Relaxed structures from a DFT study of the reaction O-H* + Ga(NMe2)3 → O-Ga(NMe2)2* + HNMe2 (first ligand exchange) on hydroxylated rutile SnO2(110), with 4.7 terminal OH and 4.7 bridging OH per nm²

They can include metastable forms and reference structures, such as a clean host or a free molecule. Learned potentials proposed many of the starting structures, and made any amorphous part.

A slab (C4GaH35N2O108Sn48), relaxed in r2SCAN+rVV10 with the first 90 atoms held:
198
Lattice="11.7086 0 0 4.0184 10.9974 0 0 0 32.5" pbc="T T F"
H 0.828 0.143 6.003
H 3.453 1.976 6.006
H 6.062 3.806 6
H 8.692 5.643 6.003
H 11.317 7.475 6.007
H 13.927 9.304 6.001
O 2.922 1.295 6.444
O 5.537 3.125 6.444
O 8.164 4.962 6.444
O 10.786 6.794 6.445
O 13.402 8.622 6.445
O 4.319 10.459 6.444
H 6.565 1.755 6.693
H 9.187 3.588 6.692
H 11.807 5.422 6.694
H 2.718 7.256 6.695
H 5.341 9.089 6.694
H 7.963 10.921 6.693
O 7.095 1.01 7.107
O 9.716 2.843 7.107
O 12.337 4.676 7.109
O 3.249 6.51 7.108
O 5.871 8.343 7.108
O 8.492 10.176 7.108
O 9.669 0.12 8.24
O 12.29 1.953 8.241
O 3.202 3.786 8.242
O 5.824 5.618 8.24
O 8.445 7.452 8.241
O 11.066 9.284 8.242
Sn 2.659 1.777 8.392
Sn 5.279 3.61 8.392
Sn 7.901 5.443 8.391
Sn 10.522 7.275 8.392
Sn 13.143 9.109 8.392
Sn 4.056 10.942 8.392
Sn 8.5 1.793 8.464
Sn 11.122 3.626 8.466
Sn 2.034 5.459 8.466
Sn 4.655 7.292 8.465
Sn 7.277 9.125 8.466
Sn 9.898 10.958 8.466
O 4.719 1.633 8.638
O 7.339 3.466 8.635
O 9.961 5.299 8.638
O 12.582 7.132 8.638
O 3.494 8.965 8.635
O 6.116 10.798 8.637
O 7.262 0.776 9.745
O 9.883 2.609 9.745
O 12.504 4.442 9.746
O 3.417 6.274 9.746
O 6.038 8.107 9.745
O 8.659 9.94 9.746
O 11.658 0.071 10.449
O 5.192 3.738 10.449
O 7.813 5.57 10.449
O 2.571 1.904 10.45
O 10.434 7.403 10.45
O 13.056 9.236 10.45
Sn 1.314 0.911 11.747
O 5.114 1.058 11.712
Sn 3.936 2.744 11.747
O 7.735 2.891 11.712
Sn 6.556 4.577 11.747
O 10.356 4.724 11.713
Sn 9.178 6.41 11.747
O 12.977 6.557 11.713
Sn 11.799 8.243 11.747
O 3.89 8.39 11.713
Sn 14.42 10.076 11.748
O 6.511 10.223 11.714
Sn 7.173 0.904 11.802
Sn 9.794 2.737 11.802
Sn 12.415 4.57 11.802
Sn 3.328 6.403 11.802
Sn 5.949 8.236 11.802
Sn 8.57 10.069 11.802
O 9.226 0.759 11.857
O 11.847 2.592 11.857
O 2.76 4.425 11.858
O 5.381 6.258 11.858
O 8.002 8.091 11.858
O 10.623 9.924 11.857
O 2.657 1.782 13.054
O 5.278 3.615 13.054
O 7.899 5.448 13.054
O 10.52 7.28 13.054
O 13.141 9.114 13.054
O 4.054 10.947 13.054
O 7.126 0.981 13.846
O 9.74 2.809 13.847
O 12.367 4.646 13.845
O 3.286 6.464 13.849
O 5.904 8.292 13.848
O 8.526 10.129 13.843
O 9.633 0.165 15.038
O 12.265 2 15.038
Sn 5.849 0.013 15.132
Sn 11.695 0.016 15.094
Sn 2.605 1.846 15.105
Sn 5.226 3.678 15.103
Sn 11.089 3.678 15.148
O 3.174 3.826 15.059
Sn 7.852 5.515 15.098
O 5.795 5.657 15.064
Sn 10.478 7.351 15.098
O 8.422 7.497 15.057
Sn 7.24 9.173 15.148
Sn 13.101 9.185 15.116
O 11.047 9.332 15.057
O 4.664 1.692 15.187
Sn 8.465 1.844 15.163
O 7.285 3.528 15.188
O 9.911 5.366 15.189
Sn 13.712 5.513 15.155
O 12.536 7.201 15.19
Sn 4.621 7.342 15.16
O 3.444 9.022 15.168
O 6.071 10.857 15.167
O 9.826 2.694 16.446
O 12.45 4.527 16.443
O 8.607 10.039 16.436
O 7.173 0.865 16.462
O 3.363 6.359 16.461
O 5.98 8.197 16.46
O 11.627 0.107 17.114
O 2.529 1.926 17.166
O 5.141 3.755 17.167
O 7.767 5.629 17.15
O 10.41 7.482 17.154
O 13.049 9.312 17.186
O 7.683 2.955 18.271
O 10.305 4.786 18.27
O 12.934 6.616 18.278
O 3.869 8.437 18.348
O 6.495 10.271 18.338
O 5.046 1.081 18.449
Sn 6.522 4.614 18.425
Sn 9.161 6.448 18.415
Sn 11.792 8.297 18.435
Sn 1.241 0.94 18.454
Sn 7.134 0.976 18.521
Sn 3.87 2.777 18.452
Sn 9.753 2.797 18.503
Sn 12.367 4.645 18.498
Sn 3.287 6.469 18.525
Sn 5.908 8.3 18.523
Sn 8.537 10.101 18.47
Sn 14.439 10.148 18.506
O 9.183 0.803 18.613
O 11.817 2.665 18.617
O 5.361 6.279 18.648
O 8.012 8.119 18.584
O 2.732 4.466 18.651
O 10.592 9.961 18.705
O 4.052 10.992 19.748
O 2.638 1.779 19.793
O 5.293 3.585 19.8
O 7.932 5.412 19.789
O 10.556 7.244 19.791
O 13.169 9.067 19.823
H 8.465 4.668 20.193
H 11.086 6.503 20.202
H 13.694 8.323 20.233
H 5.802 2.862 20.252
O 7.016 1.491 20.481
O 9.495 3.259 20.464
O 12.1 5.082 20.468
O 2.997 6.872 20.488
O 6.002 8.519 20.53
O 8.146 10.207 20.587
H 7.526 9.444 20.723
H 8.886 2.601 20.837
H 11.484 4.436 20.845
H 2.401 6.202 20.855
H 6.613 0.801 21.02
H 5.6 7.753 20.957
Ga 3.268 0.775 21.207
H 5.011 10.7 21.245
H 12.261 1.969 21.525
N 1.533 0.165 22.004
H 3.363 3.529 21.985
N 4.342 1.706 22.347
C 0.75 1.358 22.404
C 4.059 3.082 22.698
H 4.975 3.689 22.678
H 11.505 1.049 22.837
H 6.304 9.372 22.807
H 5.46 0.031 22.938
H 1.315 1.932 23.139
C 5.753 10.248 23.141
C 5.27 1.063 23.247
H 6.234 1.592 23.261
H 4.79 9.929 23.546
H 3.626 3.175 23.708
H 6.316 10.764 23.92
H 4.905 1.037 24.288
